First-principles data

Formula; Symmetry; Case; Functional; Remark; Result
amorphous Ta2O5; -; one H2O molecule, at one cell's lowest site, centred 2.3 Å from the nearest atom of the undisturbed glass, closest contact H to O 1.75 Å; rev-vdW-DF2 on r²SCAN+rVV10 geometries; "not checked against measurements; a learned potential made the glass; for the intact gas, which may also react with the glass"; solution energy (from the free gas, negative if bound) -0.97 eV
HfO2/Ge(001); -; "Ge atom (bonded to 1 H at 1.54 Å, 1 O at 1.80 Å and 2 Ge at 2.41 to 2.42 Å; 0.7 Å into the Ge from the interface) in a stack"; HSE06 ΔSCF; "atoms' shifts narrowly missed their lab check; one small model of the interface"; core-level Ge 2p binding-energy shift (relative to the mean line inside the Ge) 0.59 eV
amorphous In-Ga-Zn-O (In:Ga:Zn = 1:2:1); -; "Ga atom (bonded to 5 O; 2.47 Å from the defect) at interstitial H (charge -1; as a hydroxyl; nearest metals Ga at 2.5 Å, Ga at 2.6 Å, Ga at 2.6 Å, Ga at 2.6 Å and In at 2.6 Å)"; HSE06 on r²SCAN geometries; "such values missed their lab check; a learned potential made the glass; metals trap two of the electrons, and in HSE06 such forms are almost never as stable as charge +1"; quadrupole coupling C_Q of ⁷¹Ga -21.4 MHz
C-for-O substitution in a monoclinic HfO2(010) stack with TiN(001) electrodes on both sides; -; 2.2 Å from the terminating plane of the electrode at interface 1, local bonding 3 Hf + 1 Ti, density per area 9.4×10¹³ cm⁻²; r2SCAN; "one site in one model; includes another atom's leaving its site; includes a wider rearrangement of the stack; not checked against measurements"; formation energy at the electrode's Fermi level (against graphite and O2 molecules) 4.71 eV
hydroxylated (101) surface of α-cristobalite SiO2, 4.9 OH nm⁻², all single silanols; -; "reaction O-WF5* + H2O2 → O-WF4(OOH)* + HF (co-reactant's ligand exchange; following O-H* + WF6 → O-WF5* + HF; the grafted W is bonded to one O of the surface), slab model with a 1.63 nm² lateral cell"; transition-state theory on r²SCAN+rVV10; "this method missed its lab check on barriers; a lower path may exist; the products lie above the transition state"; "log10 of the rate of crossing the barrier in s⁻¹ (from the gas at 1 Torr, per free site, 100 °C) -1.1; log10 of the rate of crossing the barrier in s⁻¹ (from the gas at 1 Torr, per free site, 200 °C) -1.0; log10 of the rate of crossing the barrier in s⁻¹ (from the gas at 1 Torr, per free site, 300 °C) -1.0; log10 of the rate of crossing the barrier in s⁻¹ (from the gas at 1 Torr, per free site, 400 °C) -0.9; log10 of the rate constant of crossing the barrier in s⁻¹ (from the adsorbed state, 100 °C) 1.1; log10 of the rate constant of crossing the barrier in s⁻¹ (from the adsorbed state, 200 °C) 3.1"
monoclinic HfO2; #14; B_i, total spin moment of 1 μB in the 0 charge state and 0 μB in the -1 charge state; HISS; "one charge is never the lowest (negative U); this method missed its lab check"; "transition level above valence band (0/-1) 5.48 eV; transition level below conduction band (0/-1) 1.10 eV"
the reaction CHCHCH* → C2H2* + CH* on Mo(110); -; -; harmonic transition-state theory on RPBE//rev-vdW-DF2; -; "log10 of the forward rate constant in s⁻¹ (200 °C) 11.4; log10 of the forward rate constant in s⁻¹ (300 °C) 11.6; log10 of the forward rate constant in s⁻¹ (400 °C) 11.9; log10 of the backward rate constant in s⁻¹ (300 °C, per site at unit coverages) 0.6"
N_O in amorphous In-Ga-Zn-O (In:Ga:Zn = 4:2:3); -; O site originally coordinated by three In atoms at 2.07, 2.10 and 2.17 Å; DD-PBE0; "a learned potential made the glass; not checked against measurements, and a related check on crystals missed; a single hole may be bound too weakly; one site in one model"; "transition level below conduction band (+1/0) 0.99 eV; transition level below conduction band (0/-1) 0.66 eV; transition level above valence band (+1/0) 2.07 eV; transition level above valence band (0/-1) 2.41 eV"
aqueous [NiI(H2O)5]⁺; -; octahedral, triplet; ωB97M-V/SMD//B3LYP-D4 with no outer waters; -; "intrinsic atomic orbital charge on Ni 1.33 e; intrinsic atomic orbital charge on the I ligand -0.77 e; mean intrinsic atomic orbital charge per water ligand 0.09 e; intrinsic atomic orbital charge on the most positive H 0.435 e; spin population on Ni 1.76"
t-O2Zr; -; Sb_Zr, using elemental reference phases for the atomic chemical potentials; r²SCAN with HSE06 band edges; not checked against measurements; "formation energy with Fermi level in mid gap 7.02 eV; most stable charge with Fermi level in mid gap 1 e"
SiO2/Si(110); -; "O atom (bonded to 2 Si at 1.61 Å with an angle of 145°; 3.5 Å from the defect's centre; 5.0 Å into the amorphous SiO2 from the interface) at an O vacancy (charge 0; 3.4 Å into the amorphous SiO2 from the interface) in a stack"; PBEsol ΔSCF on HSE06 geometries; "atoms' shifts narrowly missed their lab check; one small model of the interface"; "core-level O 1s binding-energy shift (relative to the same atom without the defect) -0.10 eV; initial-state part of the O 1s shift (relative to the same atom without the defect) -0.10 eV; final-state (screening) part of the O 1s shift (relative to the same atom without the defect) 0.00 eV"
polar orthorhombic (Pca21) ZrO2 with uncompensated vacancies on 1.56% of the O sites; -; stress-free, Zr32O63 cell, single domain, axis 1 the long one and 3 along the polarization as counted from fluorite; PBEsol; not checked against measurements; "piezoelectric constant d33 -3.4 pm/V; piezoelectric constant d31 -1.7 pm/V; piezoelectric constant d32 -3.0 pm/V; piezoelectric constant d15 -2.8 pm/V; piezoelectric constant d24 9.5 pm/V; piezoelectric constant d33,f of a clamped film (along c) -5.05 pm/V"
Ru(CH2CHCHCH)(PhEt) adsorbed on Ru(10-11); -; PhEt: ethylbenzene; optB88-vdW//rev-vdW-DF2; the same calculation in rev-vdW-DF2 missed its lab check; formation energy (against Ru(s), CH4(g) and H2(g)) 8.78 eV
3C-SiC; F-43m; I on C's site; r²SCAN with HSE06 band edges; an unsure finite-size correction; "transition level above valence band (+3/+2) 1.42 eV; transition level below conduction band (+3/+2) 0.81 eV; transition level above valence band (+2/+1) 1.77 eV; transition level below conduction band (+2/+1) 0.45 eV"
CH3N(CH3)CH2CHCH2* → N(CH3)2* + CH2CHCH2* on Al-terminated θ-CuAl2(001); -; -; r²SCAN+rVV10//rev-vdW-DF2; not checked against measurements; reaction energy (each species adsorbed separately) -0.77 eV
GaP; -; Ge_Ga; HSE06; "a lower state may be missing; a further charge may be stable; this method missed its lab check"; highest stable charge 1 e
amorphous In-Ga-Zn-O (In:Ga:Zn = 2:1:1); -; "O atom (bonded to 3 In and 1 Zn; 2.79 Å from the defect) at interstitial H (charge -1; as H on metal; nearest metals In at 1.8 Å, Zn at 1.9 Å, Zn at 1.9 Å, Zn at 2.3 Å and Ga at 3.2 Å)"; HSE06 on r²SCAN geometries; "such values missed their lab check; a learned potential made the glass; usually not the lowest form at this charge"; quadrupole coupling C_Q of ¹⁷O 4.05 MHz
surface reaction Si2H6_ads + Cl_ads → SiH3SiH2_ads + HCl_ads on Si-terminated NbSi2(10-12); -; -; optB88-vdW//rev-vdW-DF2; not checked against measurements; reaction energy (each species adsorbed separately) 0.85 eV
thermal AB-cycle ALD of NiSi (A = NiCl2, B = SiH4) on Ni/Si-terminated NiSi(111); -; doses: 10 Pa for 2 s then 100 Pa for 10 s, with 5 s purges; a mean-field microkinetic model on r²SCAN+rVV10//rev-vdW-DF2 (worse than guessing on published processes); "this model missed its lab check; growth from the precursor alone may be false; some by-products' volatility is assumed; self-limited growth, off the film's composition"; "net Ni growth per cycle (200 °C) 1.9 atoms/nm²; net Si growth per cycle (200 °C) 0.94 atoms/nm²"
TaP; I41md; free-standing 1.16 nm thick (100) film, 7 atomic layers, 300 K, current along [001]; RPBE on rescaled r²SCAN geometries; not checked against measurements; "ballistic conductance per width 1.75 G₀/nm; ballistic conductance per cross-sectional area 0.116 ×10¹⁵ S/m²; ratio to the bulk's ballistic conductance per area 4.86; ratio to the bulk's conductivity (at the same constant relaxation time) 3.18; share of the ballistic conductance in the majority spin channel 58 %"
amorphous In-Ga-Zn-O (In:Ga:Zn = 1:3:6); -; "Zn atom (bonded to 3 O and 1 H; to 3 O without the defect; 1.91 Å from the defect) at interstitial H (charge -1; as H on metal; nearest metals Ga at 1.6 Å, Zn at 1.9 Å, Zn at 2.6 Å, Ga at 2.7 Å and Ga at 3.1 Å)"; r2SCAN; "such values missed their lab check; a learned potential made the glass; usually not the lowest form at this charge"; "quadrupole coupling C_Q of ⁶⁷Zn 42.6 MHz; field-gradient asymmetry η 0.15"
an adatom of Li on free-standing monolayer InSe; -; -; r²SCAN+rVV10; "depends on the cell's size; not checked against measurements"; formation energy when neutral (from bcc Li) -0.20 eV
Ti-doped polar orthorhombic Hf0.5Zr0.5O2 (Pca2₁) with Ti on 6.25% of cation sites; -; coherently strained (001) film, 0% biaxial, disorder represented by one Hf15Zr15Ti2O64 quasirandom cell, single ferroelectric domain, 1-axis long, 3-axis parallel to the fluorite-referenced polarization; PBEsol; not checked against measurements; piezoelectric constant d33,f of a clamped film (along its normal) -4.61 pm/V
the reaction Ru(C6H6)(chd)* → Ru(cyclo[CCHCHCHCHCH])(chd)* + H* on Al-terminated RuAl(100); -; chd: 1,3-cyclohexadiene; r²SCAN+rVV10//rev-vdW-DF2; "the same calculation in rev-vdW-DF2 missed its lab check; the barrier may be too low, as DFT didn't follow the whole path"; "activation barrier from the adsorbed reactant 0.87 eV; energy of the transition state relative to the gas-phase reactant 0.19 eV"